formula; space group; theory; remark; result; measured
Cr3CN2; P4/mmm; DFT-r2SCAN; -; "largest local moment 1.69 Bohr magnetons; volume magnetization μ0M 0.04 T; modulus of the electron spin polarization P(EF) 13 %"; -
TiSCl; Pmmn; r²SCAN+rVV10; -; "largest local moment 0.52 Bohr magnetons; volume magnetization μ0M 0.00 T; modulus of the electron spin polarization P(EF) 0.00 %; E(lowest non-FM order) − E(FM) -13 meV per magnetic atom"; -
InFe₃O₆; Ia3̄; r²SCAN+U; -; "largest local moment 3.96 Bohr magnetons; volume magnetization μ0M 0.00 T; E(lowest non-FM order) − E(FM) -107 meV per magnetic atom"; -
manganese(II) oxide; I4̄m2; r²SCAN+U; -; "largest local moment 3.99 Bohr magnetons; volume magnetization μ0M 0.00 T; E(lowest non-FM order) − E(FM) -178.1 meV per magnetic atom"; MnO (rock-salt, Fm-3m): ordered moment = 4.7 μB (for Mn)
Fe2Cr2As2O9; Pbam; r²SCAN+U; -; "largest local moment 3.70 Bohr magnetons; volume magnetization μ0M 0.00 T; E(lowest non-FM order) − E(FM) -140 meV per magnetic atom"; -
Mn₃GeO₈; Cmmm; DFT-HSE06; -; "largest local moment 2.55 Bohr magnetons; volume magnetization μ0M 0.00 T; E(lowest non-FM order) − E(FM) -22 meV per magnetic atom"; -
Cu6MnTaS8; P-4m2; DFT-r2SCAN; the magnetic order is undecided; "largest local moment 2.27 Bohr magnetons; volume magnetization μ0M 0.07 T; E(lowest non-FM order) − E(FM) 3 meV per magnetic atom"; -
V₃Ta₃C; I4₁/amd; DFT-r2SCAN; -; "largest local moment 0.81 Bohr magnetons; volume magnetization μ0M 0.00 T; modulus of the electron spin polarization P(EF) 0.00 %; E(lowest non-FM order) − E(FM) -12 meV per magnetic atom"; -
Ba6HgMn4O15; R32; r²SCAN+U; -; "largest local moment 2.55 Bohr magnetons; volume magnetization μ0M 0.00 T; E(lowest non-FM order) − E(FM) -35 meV per magnetic atom"; -
Fe₃V; Fm3̄m; DFT-r2SCAN; -; "largest local moment 2.68 Bohr magnetons; volume magnetization μ0M 1.31 T; modulus of the electron spin polarization P(EF) 26 %"; -
CuAu2O4; P21/c; r²SCAN+U; -; "largest local moment 0.65 Bohr magnetons; volume magnetization μ0M 0.00 T; E(lowest non-FM order) − E(FM) -13 meV per magnetic atom"; -
tetragonal rhenium dioxide; -; DFT-r2SCAN; -; "largest local moment 0.58 Bohr magnetons; volume magnetization μ0M 0.00 T; modulus of the electron spin polarization P(EF) 0.00 %; E(lowest non-FM order) − E(FM) -38 meV per magnetic atom"; -
Ti₂AlO₄; Fd3̄m; DFT-r2SCAN; -; "largest local moment 0.69 Bohr magnetons; volume magnetization μ0M 0.00 T; modulus of the electron spin polarization P(EF) 0.00 %; E(lowest non-FM order) − E(FM) -40 meV per magnetic atom"; -
rutile-type vanadium(II) fluoride; -; DFT-r2SCAN; -; "largest local moment 2.26 Bohr magnetons; volume magnetization μ0M 0.00 T; E(lowest non-FM order) − E(FM) -8 meV per magnetic atom"; -
Mn₃ZnO₇; P6₃; DFT-r2SCAN; the magnetic order is undecided; "largest local moment 2.51 Bohr magnetons; volume magnetization μ0M 0.92 T; E(lowest non-FM order) − E(FM) 0.0 meV per magnetic atom"; -
Mg₉CuO₁₀; C2/m; r²SCAN+U; -; "largest local moment 0.72 Bohr magnetons; volume magnetization μ0M 0.00 T; E(lowest non-FM order) − E(FM) -1 meV per magnetic atom"; -
Ba4Zn3Ga5; P-6m2; DFT-r2SCAN; the magnetic order is undecided; "largest local moment 0.06 Bohr magnetons; volume magnetization μ0M 0.00 T; modulus of the electron spin polarization P(EF) 8 %"; -
TiFeSr₂O₆; Fm3̄m; DFT-r2SCAN; -; "largest local moment 3.24 Bohr magnetons; volume magnetization μ0M 0.00 T; modulus of the electron spin polarization P(EF) 0.00 %; E(lowest non-FM order) − E(FM) -27 meV per magnetic atom"; -
Ti5Sb3; P63/mcm; DFT-r2SCAN; -; "largest local moment 0.49 Bohr magnetons; volume magnetization μ0M 0.13 T; modulus of the electron spin polarization P(EF) 28 %; E(lowest non-FM order) − E(FM) 5 meV per magnetic atom"; -
YbBO3; C2/c; DFT-r2SCAN; the magnetic order is undecided; "largest local moment 0.92 Bohr magnetons; volume magnetization μ0M 0.22 T; E(lowest non-FM order) − E(FM) 0.0 meV per magnetic atom"; -
lepidocrocite-type vanadium oxyhydroxide; Cmc2₁; r²SCAN+rVV10; -; "largest local moment 1.46 Bohr magnetons; volume magnetization μ0M 0.00 T; E(lowest non-FM order) − E(FM) -16 meV per magnetic atom"; -
Ni10Ge2AsO16; R-3m; DFT-r2SCAN; -; "largest local moment 1.59 Bohr magnetons; volume magnetization μ0M 0.31 T; modulus of the electron spin polarization P(EF) 24 %; E(lowest non-FM order) − E(FM) -47 meV per magnetic atom"; -
Sr6Mn5O16; Cmce; r²SCAN+U; -; "largest local moment 2.53 Bohr magnetons; volume magnetization μ0M 0.00 T; E(lowest non-FM order) − E(FM) -49 meV per magnetic atom"; -
CuAgF₅; C2/c; DFT-r2SCAN; -; "largest local moment 1.07 Bohr magnetons; volume magnetization μ0M 0.00 T"; -